DFT results

NiN2Se2 (space group No. 12), electrons; HSE06 + SOC; Seebeck coefficient at 300 K (doping 1e+18 per cm³) -577 μV/K; Seebeck coefficient at 300 K (doping 1e+19 per cm³) -483 μV/K; Seebeck coefficient at 300 K (doping 1e+20 per cm³) -290 μV/K; Seebeck coefficient at 300 K (doping 1e+21 per cm³) -120 μV/K
AgGeBO4 (space group I-4), holes; r2SCAN + SOC; Seebeck coefficient at 300 K (doping 1e+18 per cm³) 768 μV/K; Seebeck coefficient at 300 K (doping 1e+19 per cm³) 570 μV/K; Seebeck coefficient at 300 K (doping 1e+20 per cm³) 373 μV/K; Seebeck coefficient at 300 K (doping 1e+21 per cm³) 188 μV/K
Ba2(C3O3N3)(OCN) (space group P-1), holes; HSE06 + SOC (remark: The holes are so heavy that they may hop rather than move in bands, which the calculation assumes); Seebeck coefficient at 300 K (doping 1e+18 per cm³) 740 μV/K; Seebeck coefficient at 300 K (doping 1e+19 per cm³) 542 μV/K; Seebeck coefficient at 300 K (doping 1e+20 per cm³) 343 μV/K; Seebeck coefficient at 300 K (doping 1e+21 per cm³) 138 μV/K
Pd3PtS4 (space group P42/m), electrons; r2SCAN + SOC (remark: The undoped crystal's own electrons and holes change the coefficient by 10 μV/K or more up to 10¹⁹ per cm³ at 300 K, up to 10²⁰ at 600 K and up to 10²⁰ at 900 K, and the second set's often at heavier doping and lower temperature too. Those values hang on the gap, and on giving electrons and holes the same relaxation time. r2SCAN usually makes a gap too narrow. HSE06 gives these bands a gap of 0.76 eV); Seebeck coefficient at 300 K (doping 1e+18 per cm³) -10 μV/K; Seebeck coefficient at 300 K (doping 1e+19 per cm³) -129 μV/K; Seebeck coefficient at 300 K (doping 1e+20 per cm³) -85 μV/K; Seebeck coefficient at 300 K (doping 1e+21 per cm³) -43 μV/K